Relaxed structures from a DFT study of interstitial He at the 1/2⟨110⟩ 60° dislocation in Cu (Fm-3m)

They can include metastable forms and reference structures, such as a clean host or a free molecule. Learned potentials proposed many of the starting structures, and made any amorphous part.

The defect in the dipole's cell (Cu630He), relaxed in PBEsol with the first 417 atoms held:
631
Lattice="38.3183 0 -0.6299 1.134 24.7042 0.6525 0 0 7.559" pbc="T T T"
Cu 37.302 9.267 -0.253
Cu 34.447 11.239 -0.177
Cu 31.819 0.883 -0.057
Cu 28.772 2.868 -0.083
Cu 25.798 4.902 -0.086
Cu 21.376 4.965 -0.121
Cu 16.905 5.121 -0.135
Cu 22.924 6.986 -0.073
Cu 27.272 6.958 -0.053
Cu 31.613 7.018 -0.056
Cu 18.603 7.118 -0.092
Cu 35.933 7.139 -0.117
Cu 33.022 9.123 -0.106
Cu 30.176 11.139 -0.064
Cu 31.607 13.244 -0.091
Cu 36.321 1.027 0.007
Cu 33.232 2.956 -0.027
Cu 37.722 3.107 0.033
Cu 30.205 4.933 -0.049
Cu 34.618 5.036 -0.019
Cu 24.434 9.028 -0.037
Cu 28.729 9.04 -0.048
Cu 20.152 9.137 -0.045
Cu 1.882 7.311 0.271
Cu 33.239 19.514 0.436
Cu 34.638 21.572 0.59
Cu 36.044 23.65 0.636
Cu 2.519 1.179 0.718
Cu 0.779 5.183 0.729
Cu 37.773 19.651 0.664
Cu 39.147 21.733 0.676
Cu 3.948 3.23 0.837
Cu 36.519 17.538 0.844
Cu 7.054 1.239 0.867
Cu 38.01 13.446 0.908
Cu 11.574 1.232 0.953
Cu 8.514 3.272 1.002
Cu 5.376 5.264 1.049
Cu 36.582 11.314 0.997
Cu 35.155 15.408 1.004
Cu 13.071 3.241 1.051
Cu 19.151 5.034 1.129
Cu 14.624 5.216 1.125
Cu 9.965 5.306 1.124
Cu 38.073 7.225 1.056
Cu 35.164 9.186 1.094
Cu 33.741 13.292 1.095
Cu 34.068 0.947 1.237
Cu 31.001 2.902 1.207
Cu 23.59 4.921 1.154
Cu 28.002 4.907 1.194
Cu 32.408 4.977 1.225
Cu 20.756 7.04 1.176
Cu 25.098 6.959 1.198
Cu 29.444 6.98 1.209
Cu 33.777 7.071 1.185
Cu 16.478 7.215 1.163
Cu 8.213 7.37 1.197
Cu 12.332 7.409 1.169
Cu 26.582 9.021 1.222
Cu 22.288 9.067 1.22
Cu 30.876 9.075 1.191
Cu 18.027 9.23 1.212
Cu 13.807 9.441 1.219
Cu 9.595 9.493 1.25
Cu 32.311 11.181 1.15
Cu 35.471 3.026 1.258
Cu 36.843 5.107 1.274
Cu 5.38 9.435 1.33
Cu 6.79 11.538 1.327
Cu 15.279 11.455 1.26
Cu 11.032 11.574 1.276
Cu 8.23 13.638 1.325
Cu 12.496 13.624 1.302
Cu 9.696 15.72 1.333
Cu 6.839 17.767 1.347
Cu 3.883 19.775 1.335
Cu 2.234 23.81 1.326
Cu 4.005 7.338 1.35
Cu 2.533 11.462 1.442
Cu 3.964 13.57 1.393
Cu 1.111 15.571 1.445
Cu 5.401 15.675 1.358
Cu 2.503 17.683 1.365
Cu 11.186 17.778 1.36
Cu 8.288 19.837 1.367
Cu 5.296 21.849 1.355
Cu 9.753 21.882 1.421
Cu 6.732 23.905 1.412
Cu 1.119 9.351 1.524
Cu 11.227 23.913 1.505
Cu 0.26 1.11 1.93
Cu 35.528 19.575 1.856
Cu 36.899 21.653 1.904
Cu 33.785 23.576 1.852
Cu 38.3 23.733 1.927
Cu 1.669 3.186 1.986
Cu 38.663 17.619 2.031
Cu 4.785 1.219 2.052
Cu 9.318 1.248 2.18
Cu 13.827 1.177 2.232
Cu 6.231 3.251 2.2
Cu 3.078 5.236 2.17
Cu 38.716 11.397 2.162
Cu 37.29 15.494 2.156
Cu 34.39 17.446 2.242
Cu 15.343 3.156 2.32
Cu 10.794 3.279 2.294
Cu 37.302 9.267 2.267
Cu 34.447 11.239 2.343
Cu 35.876 13.363 2.262
Cu 28.772 2.868 2.437
Cu 25.798 4.902 2.434
Cu 21.376 4.965 2.399
Cu 16.905 5.121 2.384
Cu 7.662 5.286 2.365
Cu 12.299 5.29 2.387
Cu 22.924 6.986 2.447
Cu 18.603 7.118 2.427
Cu 35.933 7.139 2.403
Cu 14.389 7.326 2.424
Cu 10.282 7.41 2.438
Cu 33.022 9.123 2.414
Cu 31.607 13.244 2.429
Cu 33.018 15.344 2.383
Cu 31.819 0.883 2.463
Cu 36.321 1.027 2.526
Cu 33.232 2.956 2.492
Cu 30.205 4.933 2.47
Cu 34.618 5.036 2.501
Cu 27.272 6.958 2.466
Cu 31.613 7.018 2.463
Cu 6.117 7.343 2.503
Cu 24.434 9.028 2.483
Cu 28.729 9.04 2.472
Cu 20.152 9.137 2.475
Cu 15.915 9.339 2.473
Cu 7.49 9.461 2.54
Cu 11.7 9.499 2.49
Cu 30.176 11.139 2.456
Cu 13.156 11.537 2.525
Cu 37.722 3.107 2.552
Cu 4.665 11.505 2.634
Cu 8.911 11.566 2.556
Cu 6.098 13.609 2.611
Cu 10.362 13.648 2.569
Cu 7.548 15.706 2.6
Cu 11.843 15.705 2.593
Cu 4.669 17.732 2.61
Cu 9.011 17.784 2.611
Cu 1.675 19.72 2.579
Cu 6.086 19.815 2.609
Cu 10.493 19.836 2.647
Cu 3.066 21.799 2.589
Cu 7.524 21.876 2.647
Cu 4.482 23.87 2.623
Cu 3.256 9.406 2.669
Cu 1.828 13.517 2.715
Cu 3.254 15.63 2.651
Cu 11.98 21.866 2.709
Cu 8.982 23.918 2.724
Cu 1.882 7.311 2.79
Cu 13.468 23.881 2.791
Cu 33.239 19.514 2.956
Cu 34.638 21.572 3.11
Cu 2.519 1.179 3.238
Cu 0.779 5.183 3.249
Cu 37.773 19.651 3.183
Cu 39.147 21.733 3.195
Cu 36.044 23.65 3.156
Cu 7.054 1.239 3.387
Cu 3.948 3.23 3.357
Cu 38.01 13.446 3.427
Cu 36.519 17.538 3.364
Cu 11.574 1.232 3.472
Cu 8.514 3.272 3.521
Cu 36.582 11.314 3.517
Cu 35.155 15.408 3.524
Cu 13.071 3.241 3.571
Cu 19.151 5.034 3.649
Cu 14.624 5.216 3.644
Cu 5.376 5.264 3.569
Cu 9.965 5.306 3.644
Cu 38.073 7.225 3.576
Cu 35.164 9.186 3.614
Cu 33.741 13.292 3.615
Cu 31.001 2.902 3.727
Cu 23.59 4.921 3.674
Cu 28.002 4.907 3.713
Cu 32.408 4.977 3.744
Cu 20.756 7.04 3.696
Cu 25.098 6.959 3.718
Cu 29.444 6.98 3.729
Cu 33.777 7.071 3.705
Cu 16.478 7.215 3.683
Cu 8.213 7.37 3.717
Cu 12.332 7.409 3.689
Cu 26.582 9.021 3.741
Cu 22.288 9.067 3.739
Cu 30.876 9.075 3.711
Cu 18.027 9.23 3.732
Cu 13.807 9.441 3.739
Cu 32.311 11.181 3.669
Cu 34.068 0.947 3.757
Cu 35.471 3.026 3.777
Cu 36.843 5.107 3.793
Cu 5.38 9.435 3.849
Cu 9.595 9.493 3.769
Cu 6.79 11.538 3.847
Cu 15.279 11.455 3.779
Cu 11.032 11.574 3.796
Cu 8.23 13.638 3.844
Cu 12.496 13.624 3.822
Cu 2.234 23.81 3.846
Cu 4.005 7.338 3.87
Cu 3.964 13.57 3.913
Cu 5.401 15.675 3.878
Cu 9.696 15.72 3.853
Cu 2.503 17.683 3.885
Cu 6.839 17.767 3.866
Cu 11.186 17.778 3.88
Cu 3.883 19.775 3.854
Cu 8.288 19.837 3.887
Cu 5.296 21.849 3.875
Cu 9.753 21.882 3.941
Cu 6.732 23.905 3.932
Cu 1.119 9.351 4.043
Cu 2.533 11.462 3.961
Cu 1.111 15.571 3.965
Cu 11.227 23.913 4.024
Cu 0.26 1.11 4.449
Cu 35.528 19.575 4.376
Cu 36.899 21.653 4.424
Cu 33.785 23.576 4.372
Cu 38.3 23.733 4.447
Cu 1.669 3.186 4.505
Cu 38.663 17.619 4.55
Cu 4.785 1.219 4.571
Cu 9.318 1.248 4.7
Cu 6.231 3.251 4.719
Cu 3.078 5.236 4.69
Cu 38.716 11.397 4.681
Cu 37.29 15.494 4.676
Cu 13.827 1.177 4.751
Cu 15.343 3.156 4.84
Cu 10.794 3.279 4.814
Cu 37.302 9.267 4.786
Cu 35.876 13.363 4.781
Cu 34.39 17.446 4.762
Cu 21.376 4.965 4.919
Cu 16.905 5.121 4.904
Cu 7.662 5.286 4.885
Cu 12.299 5.29 4.907
Cu 18.603 7.118 4.947
Cu 35.933 7.139 4.922
Cu 14.389 7.326 4.943
Cu 33.022 9.123 4.934
Cu 34.447 11.239 4.862
Cu 31.607 13.244 4.948
Cu 33.018 15.344 4.902
Cu 31.819 0.883 4.982
Cu 36.321 1.027 5.046
Cu 28.772 2.868 4.956
Cu 33.232 2.956 5.012
Cu 25.798 4.902 4.953
Cu 30.205 4.933 4.99
Cu 34.618 5.036 5.02
Cu 22.924 6.986 4.966
Cu 27.272 6.958 4.986
Cu 31.613 7.018 4.983
Cu 6.117 7.343 5.022
Cu 10.282 7.41 4.958
Cu 24.434 9.028 5.003
Cu 28.729 9.04 4.992
Cu 20.152 9.137 4.994
Cu 15.915 9.339 4.992
Cu 11.7 9.499 5.01
Cu 30.176 11.139 4.975
Cu 13.156 11.537 5.045
Cu 37.722 3.107 5.072
Cu 7.49 9.461 5.06
Cu 8.911 11.566 5.076
Cu 6.098 13.609 5.131
Cu 10.362 13.648 5.089
Cu 7.548 15.706 5.12
Cu 11.843 15.705 5.113
Cu 4.669 17.732 5.129
Cu 9.011 17.784 5.13
Cu 1.675 19.72 5.099
Cu 6.086 19.815 5.129
Cu 3.066 21.799 5.109
Cu 4.482 23.87 5.142
Cu 3.256 9.406 5.188
Cu 4.665 11.505 5.153
Cu 1.828 13.517 5.234
Cu 3.254 15.63 5.17
Cu 10.493 19.836 5.167
Cu 7.524 21.876 5.167
Cu 11.98 21.866 5.229
Cu 8.982 23.918 5.244
Cu 1.882 7.311 5.31
Cu 13.468 23.881 5.311
Cu 33.239 19.514 5.476
Cu 34.638 21.571 5.63
Cu 37.773 19.651 5.703
Cu 39.147 21.733 5.715
Cu 36.044 23.65 5.675
Cu 2.519 1.179 5.758
Cu 0.779 5.183 5.768
Cu 7.054 1.239 5.907
Cu 3.948 3.23 5.877
Cu 38.01 13.446 5.947
Cu 36.519 17.538 5.883
Cu 11.574 1.232 5.992
Cu 8.514 3.272 6.041
Cu 36.582 11.314 6.036
Cu 35.155 15.408 6.043
Cu 13.071 3.241 6.09
Cu 5.376 5.264 6.088
Cu 38.073 7.225 6.096
Cu 35.164 9.186 6.133
Cu 33.741 13.292 6.134
Cu 31.001 2.902 6.247
Cu 23.59 4.921 6.194
Cu 28.002 4.907 6.233
Cu 19.151 5.034 6.168
Cu 14.624 5.216 6.164
Cu 9.965 5.306 6.164
Cu 20.756 7.04 6.215
Cu 25.098 6.959 6.237
Cu 29.444 6.98 6.249
Cu 33.777 7.071 6.224
Cu 16.478 7.215 6.202
Cu 8.213 7.37 6.236
Cu 12.332 7.409 6.209
Cu 30.876 9.075 6.231
Cu 32.311 11.181 6.189
Cu 34.068 0.947 6.277
Cu 35.471 3.026 6.297
Cu 32.408 4.977 6.264
Cu 36.843 5.107 6.313
Cu 26.582 9.021 6.261
Cu 22.288 9.067 6.259
Cu 18.027 9.23 6.251
Cu 13.807 9.441 6.258
Cu 9.595 9.493 6.289
Cu 15.279 11.455 6.299
Cu 11.032 11.574 6.316
Cu 12.496 13.624 6.342
Cu 4.005 7.338 6.389
Cu 5.38 9.435 6.369
Cu 6.79 11.538 6.367
Cu 3.964 13.57 6.433
Cu 8.23 13.638 6.364
Cu 5.401 15.675 6.397
Cu 9.696 15.72 6.373
Cu 2.503 17.683 6.404
Cu 6.839 17.767 6.386
Cu 11.186 17.778 6.4
Cu 3.883 19.775 6.374
Cu 8.288 19.837 6.406
Cu 5.296 21.849 6.395
Cu 2.234 23.81 6.365
Cu 2.533 11.462 6.481
Cu 1.111 15.571 6.484
Cu 9.753 21.882 6.461
Cu 6.732 23.905 6.452
Cu 11.227 23.913 6.544
Cu 1.119 9.351 6.563
Cu 35.528 19.575 6.895
Cu 36.899 21.653 6.944
Cu 33.785 23.576 6.892
Cu 0.26 1.11 6.969
Cu 1.669 3.186 7.025
Cu 38.3 23.733 6.966
Cu 4.785 1.219 7.091
Cu 38.663 17.619 7.07
Cu 9.318 1.248 7.22
Cu 6.231 3.251 7.239
Cu 3.078 5.236 7.209
Cu 38.716 11.397 7.201
Cu 37.29 15.494 7.196
Cu 13.827 1.177 7.271
Cu 10.794 3.279 7.334
Cu 35.876 13.363 7.301
Cu 34.39 17.446 7.281
Cu 15.343 3.156 7.359
Cu 7.662 5.286 7.405
Cu 12.299 5.29 7.426
Cu 33.018 15.344 7.422
Cu 6.117 7.343 7.542
Cu 14.389 7.326 7.463
Cu 10.282 7.41 7.478
Cu 15.915 9.339 7.512
Cu 11.7 9.499 7.53
Cu 7.49 9.461 7.58
Cu 13.156 11.537 7.565
Cu 8.911 11.566 7.595
Cu 10.362 13.648 7.61
Cu 7.548 15.706 7.64
Cu 11.843 15.705 7.633
Cu 4.669 17.732 7.649
Cu 1.675 19.72 7.619
Cu 6.086 19.815 7.648
Cu 3.066 21.799 7.628
Cu 3.256 9.406 7.708
Cu 4.665 11.505 7.673
Cu 6.098 13.609 7.651
Cu 3.254 15.63 7.69
Cu 9.011 17.784 7.651
Cu 10.493 19.836 7.686
Cu 7.524 21.876 7.688
Cu 11.98 21.866 7.75
Cu 4.482 23.87 7.662
Cu 1.828 13.517 7.754
Cu 8.982 23.918 7.763
Cu 13.468 23.881 7.83
Cu 18.338 0.995 -0.255
Cu 22.835 0.845 -0.209
Cu 19.853 2.969 -0.177
Cu 27.326 0.831 -0.144
Cu 24.317 2.869 -0.139
Cu 25.913 11.09 -0.018
Cu 21.645 11.157 -0.006
Cu 23.115 13.182 0.025
Cu 27.36 13.182 -0.009
Cu 28.779 15.284 0.002
Cu 30.163 17.391 0.025
Cu 24.572 15.219 0.058
Cu 25.973 17.357 0.105
Cu 24.248 19.427 0.228
Cu 28.717 19.462 0.216
Cu 19.206 19.605 0.227
Cu 20.944 21.565 0.246
Cu 25.567 21.481 0.309
Cu 30.109 21.502 0.406
Cu 27.01 23.505 0.415
Cu 22.47 23.552 0.361
Cu 31.531 23.536 0.533
Cu 20.588 0.904 1.028
Cu 16.082 1.096 0.986
Cu 25.073 0.819 1.077
Cu 22.088 2.902 1.099
Cu 26.543 2.858 1.148
Cu 17.604 3.061 1.071
Cu 29.571 0.846 1.162
Cu 28.044 11.108 1.225
Cu 29.481 13.206 1.217
Cu 30.893 15.305 1.206
Cu 32.275 17.396 1.157
Cu 23.779 11.103 1.25
Cu 19.518 11.244 1.255
Cu 25.243 13.158 1.273
Cu 20.989 13.257 1.292
Cu 16.75 13.469 1.297
Cu 22.454 15.267 1.328
Cu 26.672 15.264 1.293
Cu 18.235 15.487 1.338
Cu 13.981 15.655 1.337
Cu 28.055 17.38 1.344
Cu 23.904 17.302 1.36
Cu 19.777 17.507 1.381
Cu 15.496 17.681 1.382
Cu 26.455 19.44 1.448
Cu 21.687 19.492 1.402
Cu 17.062 19.695 1.443
Cu 12.687 19.812 1.407
Cu 30.978 19.48 1.546
Cu 23.244 21.46 1.519
Cu 18.667 21.682 1.498
Cu 14.199 21.827 1.47
Cu 15.707 23.823 1.547
Cu 27.827 21.479 1.608
Cu 24.735 23.483 1.646
Cu 20.213 23.631 1.582
Cu 29.261 23.511 1.728
Cu 32.378 21.523 1.755
Cu 22.83 0.838 2.307
Cu 18.337 0.997 2.263
Cu 19.853 2.969 2.344
Cu 27.315 0.822 2.376
Cu 24.314 2.865 2.379
Cu 25.913 11.088 2.502
Cu 21.646 11.157 2.513
Cu 17.398 11.351 2.515
Cu 23.116 13.18 2.543
Cu 27.36 13.183 2.51
Cu 28.78 15.282 2.518
Cu 30.168 17.385 2.538
Cu 18.869 13.365 2.554
Cu 14.626 13.56 2.559
Cu 24.568 15.23 2.572
Cu 20.345 15.377 2.593
Cu 16.114 15.582 2.598
Cu 25.959 17.349 2.628
Cu 21.858 17.381 2.641
Cu 17.648 17.604 2.642
Cu 13.343 17.741 2.631
Cu 23.961 19.404 2.681
Cu 28.754 19.46 2.719
Cu 19.321 19.607 2.681
Cu 14.877 19.764 2.684
Cu 16.422 21.765 2.744
Cu 25.515 21.411 2.84
Cu 20.95 21.56 2.756
Cu 17.953 23.74 2.822
Cu 30.117 21.506 2.921
Cu 22.476 23.528 2.869
Cu 26.981 23.481 2.936
Cu 31.534 23.538 3.051
Cu 20.589 0.899 3.544
Cu 16.082 1.094 3.507
Cu 25.07 0.821 3.595
Cu 22.087 2.903 3.618
Cu 17.605 3.06 3.59
Cu 29.576 0.85 3.68
Cu 26.542 2.858 3.666
Cu 28.044 11.108 3.744
Cu 29.48 13.207 3.737
Cu 30.892 15.305 3.727
Cu 32.274 17.396 3.677
Cu 23.779 11.102 3.77
Cu 19.517 11.243 3.773
Cu 25.242 13.158 3.789
Cu 20.987 13.254 3.809
Cu 16.749 13.468 3.817
Cu 22.453 15.257 3.843
Cu 26.674 15.257 3.811
Cu 18.231 15.484 3.857
Cu 13.981 15.655 3.855
Cu 23.896 17.285 3.905
Cu 28.074 17.367 3.854
Cu 19.76 17.499 3.9
Cu 15.497 17.68 3.897
Cu 26.592 19.434 3.907
Cu 21.528 19.475 3.901
Cu 17.079 19.692 3.942
Cu 12.686 19.812 3.927
Cu 18.668 21.678 4.003
Cu 14.199 21.827 3.991
Cu 30.977 19.481 4.07
Cu 23.241 21.444 4.051
Cu 27.861 21.5 4.124
Cu 20.211 23.632 4.098
Cu 15.708 23.822 4.07
Cu 24.726 23.488 4.158
Cu 29.277 23.522 4.245
Cu 32.379 21.524 4.275
Cu 22.829 0.846 4.826
Cu 18.338 0.994 4.783
Cu 27.33 0.836 4.895
Cu 24.314 2.869 4.898
Cu 19.853 2.968 4.863
Cu 25.913 11.09 5.021
Cu 21.645 11.156 5.032
Cu 17.395 11.346 5.035
Cu 27.36 13.181 5.03
Cu 28.779 15.282 5.041
Cu 24.53 19.381 5.045
Cu 23.116 13.179 5.063
Cu 18.864 13.351 5.074
Cu 14.624 13.557 5.079
Cu 24.574 15.216 5.089
Cu 20.332 15.346 5.112
Cu 16.108 15.576 5.117
Cu 25.994 17.339 5.135
Cu 30.168 17.388 5.062
Cu 13.344 17.741 5.15
Cu 21.815 17.331 5.16
Cu 17.627 17.592 5.161
Cu 19.242 19.595 5.175
Cu 14.882 19.761 5.2
Cu 28.738 19.463 5.257
Cu 20.94 21.558 5.271
Cu 16.43 21.758 5.262
Cu 17.958 23.732 5.342
Cu 25.585 21.507 5.36
Cu 30.12 21.508 5.442
Cu 22.47 23.533 5.383
Cu 27.02 23.517 5.453
Cu 31.537 23.539 5.571
He 22.898 19.486 5.899
Cu 16.082 1.093 6.026
Cu 25.084 0.837 6.116
Cu 20.589 0.901 6.064
Cu 22.088 2.903 6.139
Cu 17.605 3.059 6.11
Cu 29.578 0.85 6.201
Cu 26.546 2.864 6.187
Cu 30.892 15.306 6.247
Cu 32.273 17.398 6.198
Cu 23.779 11.103 6.29
Cu 28.044 11.108 6.264
Cu 19.518 11.243 6.294
Cu 25.241 13.158 6.312
Cu 29.48 13.208 6.257
Cu 20.99 13.253 6.331
Cu 16.748 13.465 6.337
Cu 26.673 15.26 6.334
Cu 22.459 15.262 6.365
Cu 18.225 15.475 6.378
Cu 13.979 15.653 6.375
Cu 23.936 17.274 6.402
Cu 28.067 17.376 6.382
Cu 19.729 17.471 6.425
Cu 15.493 17.677 6.419
Cu 12.687 19.812 6.446
Cu 21.194 19.453 6.543
Cu 26.505 19.454 6.495
Cu 17.07 19.686 6.468
Cu 18.674 21.666 6.528
Cu 14.202 21.825 6.509
Cu 30.969 19.481 6.59
Cu 27.859 21.5 6.643
Cu 23.287 21.565 6.613
Cu 20.211 23.63 6.619
Cu 15.709 23.821 6.588
Cu 24.762 23.53 6.681
Cu 32.376 21.523 6.796
Cu 29.28 23.523 6.766
Cu 17.397 11.348 7.556
Cu 18.868 13.357 7.595
Cu 14.625 13.558 7.599
Cu 20.344 15.363 7.634
Cu 16.109 15.577 7.639
Cu 21.857 17.366 7.664
Cu 17.629 17.594 7.689
Cu 13.344 17.741 7.671
Cu 14.879 19.761 7.72
Cu 16.429 21.759 7.782
Cu 17.956 23.735 7.86
